Simulation summary

When the monoclinic AuCa2Ge2 (010) surface [C2/m] (8.9 Å thick film) is calculated with GGA-PBEsol, the electronic density of states near the Fermi level (within about 0.2 eV) is 0.424 states/eV per atom.